Computed values

crystal & case & theory & remark & result \\
\hline
bare (100) face of TiN & surface Ti atom (bonded to 5 N, and to O of the adsorbate; 0.1 Å below the adsorbate-free surface's top heavy atom; one of 2 alike) beside intact adsorbed hexafluoroacetylacetone (enol), surface coverage 0.86 nm⁻² & PBEsol ΔSCF on r²SCAN+rVV10 geometries & its lab check passed, but had no case like this; its calibration, in a metal, may not carry over; at best metastable, as a reacted form is lower & binding energy of the Ti 2p3/2 photoemission line (zero at the Fermi level, calibrated using one measured line) 454.97 eV \\
hydroxylated anatase TiO2(001), with 4.7 terminal OH per nm² & - & PBEsol ΔSCF on r²SCAN+rVV10 geometries & the real surface's full reconstruction is left out; its calibration, in a metal, may not carry over & BE(Ti 2p3/2) relative to E$_{vac}$ for interior atoms ~5 Å beneath the surface (single-line experimental calibration) 463.03 eV \\
clean C54-TiSi$_{2}$(001) slab & surface Ti atom (bonded to H and 8 Si, and to C of the adsorbate; level with the adsorbate-free surface's top heavy atom) beside reacted Pt(MeCp)Me3 (split into C3H9Pt (on Si and Ti) and C6H7 (on Ti)), surface coverage 0.64 nm⁻² & PBEsol ΔSCF on r²SCAN+rVV10 geometries & its lab check passed, but had no case like this; the thin slab distorts; the surface is metastable, as it has a lower form; its calibration, in a metal, may not carry over; other products may be lower & binding energy of the Ti 2p3/2 photoemission line (zero at the Fermi level, calibrated using one measured line) 454.05 eV \\